According to DFT-HSE06, Rb8K4AsP3 (space group Imm2, orthorhombic) has a mixing enthalpy with respect to P63/mmc Rb2KAs and P63/mmc Rb2KP of 0.679 meV per atom.